DFT results

* Co(0001) with 1 ML of H in fcc hollow sites, reaction SiMe3(NMe2) → C5H14NSi* + H* (by C-H scission; SiMe3(NMe2) = (dimethylamino)trimethylsilane), in-plane cell area 0.84 nm², pressure of the gas 10 Pa: transition-state theory on rev-vdW-DF2//r2SCAN+rVV10 (remark: this method missed its lab check on sticking probabilities; another reaction may be faster; assumes that the H is carried off; its electronic state is in doubt) log10(r_net / s⁻¹) per site at 150 °C, competing reactions neglected -15.4, log10(r_net / s⁻¹) per site at 250 °C, competing reactions neglected -12.4, log10(r_net / s⁻¹) per site at 350 °C, competing reactions neglected -10.4, log10(r_net / s⁻¹) per site at 450 °C, competing reactions neglected -8.9
* bare Cu(111), reaction HfCp(NMe2)3 → Hf(C5H5)(NMe2)2* + NMe2* (HfCp(NMe2)3 = (cyclopentadienyl)tris(dimethylamido)hafnium) at a full inhibitor layer of butyl(dimethylamino)dimethylsilane (bound by SiMe2(nBu)(NMe2) → SiC8H20N* + ½ H2; 1.3 per nm²), 1.48 nm² cell, gas at 10 Pa: transition-state theory on r2SCAN+rVV10 (remark: not checked against measurements; the inhibitors move aside, over an unknown barrier; the product can fall back, so it assumes a further step that takes 1 s; with estimated vibrations) log10(r_net / s⁻¹) per site at 150 °C, competing reactions neglected -22.8, log10(r_net / s⁻¹) per site at 250 °C, competing reactions neglected -21.7, log10(r_net / s⁻¹) per site at 350 °C, competing reactions neglected -21.0
* wurtzite-type CoO(0001) surface with a bridging OH coverage of 5.7 nm⁻² (model of the native oxide of Co), reaction MoF6 → MoF5* + F*, in-plane cell area 1.40 nm², pressure of the gas 10 Pa: transition-state theory on optB88-vdW//r2SCAN+rVV10 (remark: r2SCAN+rVV10 missed its lab check on sticking probabilities; a higher saddle may lie on the way; a lower path may exist; a structure isn't fully relaxed; includes a rearrangement of the surface; other bonds change too; the saddle may be that of another motion; this method nearly closes the oxide's gap) log10(r_net / s⁻¹) per site at 150 °C, competing reactions neglected 1.5, log10(r_net / s⁻¹) per site at 250 °C, competing reactions neglected 1.5, log10(r_net / s⁻¹) per site at 350 °C, competing reactions neglected 1.5, log10(r_net / s⁻¹) per site at 450 °C, competing reactions neglected 1.5
* clean (0001) facet of Ru, reaction RuCp2 → C10H9Ru* + H* (by C-H scission; RuCp2 = bis(cyclopentadienyl)ruthenium) at a full inhibitor layer of 3-hexyne (bound by hexyne → C6H9* + ½ H2; 3.2 per nm²), in-plane cell area 1.57 nm², pressure of the gas 10 Pa: transition-state theory on optB88-vdW//r2SCAN+rVV10 (remark: not checked against measurements; a higher saddle may lie on the way; assumes that the H is carried off; the inhibitors move aside, over an unknown barrier; with estimated vibrations) log10(r_net / s⁻¹) per site at 150 °C, competing reactions neglected -26.4, log10(r_net / s⁻¹) per site at 250 °C, competing reactions neglected -21.4, log10(r_net / s⁻¹) per site at 350 °C, competing reactions neglected -18.0
* a-HfO2 (6.7 OH/nm²), reaction Hf(NMe2)4 → HfC8H24N4(H)* (in which the surface's O-H bond parts, with what it took from the surface in brackets; Hf(NMe2)4 = tetrakis(dimethylamido)hafnium) at a full inhibitor layer of trimethoxy(phenyl)silane (bound by SiPh(OMe)3 + H* → SiC8H11O2* + CH4O; 2.5 per nm²), less one molecule per cell,, in-plane cell area 1.19 nm², pressure of the gas 10 Pa: transition-state theory on rev-vdW-DF2//r2SCAN+rVV10 (remark: not checked against measurements; a product has no bond to the surface, and might desorb; one patch of a glass that a learned potential made; the product can fall back, so it assumes a further step that takes 1 s; the reference layer relaxed to a lower form; with estimated vibrations) log10(r_net / s⁻¹) per site at 150 °C, competing reactions neglected -18.7, log10(r_net / s⁻¹) per site at 250 °C, competing reactions neglected -19.1, log10(r_net / s⁻¹) per site at 350 °C, competing reactions neglected -19.4
* clean (110) facet of Mo, reaction AlEt3 → AlEt2* + Et* (AlEt3 = triethylaluminium) at a full inhibitor layer of (dimethylamino)trimethylsilane (bound by SiMe3(NMe2) → SiC5H14N* + ½ H2; 2.0 per nm²), less one molecule per cell,, in-plane cell area 1.54 nm², pressure of the gas 10 Pa: transition-state theory on r2SCAN+rVV10 (remark: not checked against measurements; the product can fall back, so it assumes a further step that takes 1 s; with estimated vibrations) log10(r_net / s⁻¹) per site at 150 °C, competing reactions neglected 4.3, log10(r_net / s⁻¹) per site at 250 °C, competing reactions neglected 3.9, log10(r_net / s⁻¹) per site at 350 °C, competing reactions neglected 3.4
* pristine (100) surface of TiN, reaction HexSH → C6H13S* + H* (by S-H scission, on the surface's metal atoms; HexSH = hexanethiol), in-plane cell area 1.16 nm², pressure of the gas 10 Pa: transition-state theory on optB88-vdW//r2SCAN+rVV10 (remark: r2SCAN+rVV10 missed its lab check on sticking probabilities; a structure isn't fully relaxed; assumes that the H is carried off; crowded by its periodic images; with estimated vibrations) log10(r_net / s⁻¹) per site at 150 °C, competing reactions neglected 4.4, log10(r_net / s⁻¹) per site at 250 °C, competing reactions neglected 4.3, log10(r_net / s⁻¹) per site at 350 °C, competing reactions neglected 4.1, log10(r_net / s⁻¹) per site at 450 °C, competing reactions neglected 3.5
* a-Al2O3 (7.2 OH/nm²), reaction O-[C3H9Si]* + Mo(NtBu)2(NMe2)2 → O-Mo(NtBu)2(NMe2)* + [C3H9Si]NMe2 (Mo(NtBu)2(NMe2)2 = bis(tert-butylimido)bis(dimethylamido)molybdenum) at a full inhibitor layer of (dimethylamino)trimethylsilane (bound by SiMe3(NMe2) + H* → SiC3H9* + C2H7N; 2.7 per nm²), in-plane cell area 1.11 nm², pressure of the gas 10 Pa: transition-state theory on rev-vdW-DF2//r2SCAN+rVV10 (remark: not checked against measurements; crowded by its periodic images; one patch of a glass that a learned potential made; the slab has a lower form; with estimated vibrations) log10(r_net / s⁻¹) per site at 150 °C, competing reactions neglected -25.2, log10(r_net / s⁻¹) per site at 250 °C, competing reactions neglected -21.4, log10(r_net / s⁻¹) per site at 350 °C, competing reactions neglected -18.9
* amorphous Si3N4 film surface with NH2 and NH site densities of 4.3 and 4.3 nm⁻², respectively, reaction N-H* + HfCl4 → N-HfCl3* + HCl at a full inhibitor layer of benzenethiol (bound by PhSH + NH2* → C6H5S* + NH3; 3.4 per nm²), less one molecule per cell,, in-plane cell area 1.16 nm², pressure of the gas 10 Pa: transition-state theory on optB88-vdW//r2SCAN+rVV10 (remark: not checked against measurements; its edge-sharing tetrahedra may be unusually reactive; one patch of a glass that a learned potential made; the slab has a lower form; with estimated vibrations) log10(r_net / s⁻¹) per site at 150 °C, competing reactions neglected -5.2, log10(r_net / s⁻¹) per site at 250 °C, competing reactions neglected -3.0, log10(r_net / s⁻¹) per site at 350 °C, competing reactions neglected -2.8
* methylated amorphous SiO2 as a model for SiOCH, with 2.8 Si–CH3 nm⁻² and 1.4 OH nm⁻², reaction Ru(tmm)(CO)3 → Ru(tmm)(CO)2* + CO (Ru(tmm)(CO)3 = tricarbonyl(trimethylenemethane)ruthenium) at a full inhibitor layer of butylphosphonic acid (bound by BuPO3H2 + OH* → PC4H10O3* + H2O; 0.7 per nm²), in-plane cell area 1.45 nm², pressure of the gas 10 Pa: transition-state theory on rev-vdW-DF2//r2SCAN+rVV10 (remark: not checked against measurements; one patch of a glass that a learned potential made; the slab may have a lower form; with estimated vibrations) log10(r_net / s⁻¹) per site at 150 °C, competing reactions neglected -18.0, log10(r_net / s⁻¹) per site at 250 °C, competing reactions neglected -14.7, log10(r_net / s⁻¹) per site at 350 °C, competing reactions neglected -12.4
* AlN(0001) (3 NH2 + 1 NH3 on every four surface Al atoms) with the surface product of N-H* + MoO2Cl2 → N-MoO2Cl* + HCl, reaction MoO2Cl* + H2 → MoHO2* + HCl, in-plane cell area 1.00 nm², pressure of the gas 10 Pa: transition-state theory on rev-vdW-DF2//r2SCAN+rVV10 (remark: not checked against measurements; the adsorbed by-product has given its proton to another atom; the polar slab has an unscreened field; the precursor's own reaction is doubtful; the reference surface relaxed to a lower form) log10(r_net / s⁻¹) per site at 150 °C, competing reactions neglected -16.0, log10(r_net / s⁻¹) per site at 250 °C, competing reactions neglected -12.6, log10(r_net / s⁻¹) per site at 350 °C, competing reactions neglected -10.3, log10(r_net / s⁻¹) per site at 450 °C, competing reactions neglected -8.6
* clean (110) facet of W, reaction [C6H4N3]H* + Hf(NMe2)4 → [C6H4N3]Hf(NMe2)3* + HNMe2 (Hf(NMe2)4 = tetrakis(dimethylamido)hafnium) at a full inhibitor layer of benzotriazole (bound by benzotriazole → C6H5N3*; 2.0 per nm²), in-plane cell area 1.48 nm², pressure of the gas 10 Pa: transition-state theory on optB88-vdW//r2SCAN+rVV10 (remark: not checked against measurements; with estimated vibrations) log10(r_net / s⁻¹) per site at 150 °C, competing reactions neglected 4.0, log10(r_net / s⁻¹) per site at 250 °C, competing reactions neglected 2.3, log10(r_net / s⁻¹) per site at 350 °C, competing reactions neglected 0.9
* clean (010) surface of orthorhombic NiSi (Pnma, b < a and b < c), reaction HfCl4 → HfCl3* + Cl* at a full inhibitor layer of butanethiol (bound by BuSH → C4H9S* + H*; 4.4 per nm²), in-plane cell area 1.13 nm², pressure of the gas 10 Pa: transition-state theory on r2SCAN+rVV10 (remark: not checked against measurements; from a constrained structure, not a true saddle; other bonds change too; the product can fall back, so it assumes a further step that takes 1 s; the slab has a lower form; with estimated vibrations) log10(r_net / s⁻¹) per site at 150 °C, competing reactions neglected -16.4, log10(r_net / s⁻¹) per site at 250 °C, competing reactions neglected -15.8, log10(r_net / s⁻¹) per site at 350 °C, competing reactions neglected -15.4
* Cu2O(100) with 5.6 bridging OH per nm² (a model of copper's native oxide), reaction O-H* + Ti(NMe2)4 → O-Ti(NMe2)3* + HNMe2 (Ti(NMe2)4 = tetrakis(dimethylamido)titanium), 1.43 nm² cell, gas at 10 Pa: transition-state theory on HSE06-D3(BJ)//r2SCAN+rVV10 (remark: r2SCAN+rVV10 missed its lab check on sticking probabilities) log10(r_net / s⁻¹) per site at 150 °C, competing reactions neglected 4.2, log10(r_net / s⁻¹) per site at 250 °C, competing reactions neglected 4.1, log10(r_net / s⁻¹) per site at 350 °C, competing reactions neglected 3.5, log10(r_net / s⁻¹) per site at 450 °C, competing reactions neglected 2.5
* hydroxylated monoclinic ZrO2(-111), with 4.5 bridging OH per nm², reaction [C2H5O]* + HfCl4 → Cl* + [C2H5O]HfCl3 at a full inhibitor layer of ethanol (bound by EtOH + OH* → C2H5O* + H2O; 4.5 per nm²), less one molecule per cell,, 1.33 nm² cell, gas at 10 Pa: transition-state theory on r2SCAN+rVV10 (remark: not checked against measurements; no saddle was found; the products lie above the transition state; with estimated vibrations) log10(r_net / s⁻¹) per site at 150 °C, competing reactions neglected -12.2, log10(r_net / s⁻¹) per site at 250 °C, competing reactions neglected -6.2, log10(r_net / s⁻¹) per site at 350 °C, competing reactions neglected -2.2
* a-TiO2 (4.1 OH/nm²), reaction O-H* + Ti(NMe2)4 → O-Ti(NMe2)3* + HNMe2 (Ti(NMe2)4 = tetrakis(dimethylamido)titanium) at a full inhibitor layer of aniline (bound by aniline + OH* → C6H6N* + H2O; 2.7 per nm²), in-plane cell area 1.46 nm², pressure of the gas 10 Pa: transition-state theory on rev-vdW-DF2//r2SCAN+rVV10 (remark: not checked against measurements; a surface atom is drawn up, over an unknown barrier; one patch of a glass that a learned potential made; the top may be a constrained point on the way into the layer; with estimated vibrations) log10(r_net / s⁻¹) per site at 150 °C, competing reactions neglected -3.1, log10(r_net / s⁻¹) per site at 250 °C, competing reactions neglected -3.8, log10(r_net / s⁻¹) per site at 350 °C, competing reactions neglected -4.3